Computed values

formula & case & functional & total energy per atom referenced to zero strain [meV atom⁻¹] & average in-plane normal stress (+ tensile, − compressive) [GPa] \\
\hline
cubic diamond (C) & ε$_{biax}$ = +2% in the (001) plane & DFT (PBE) & 15.63 & 21.30 \\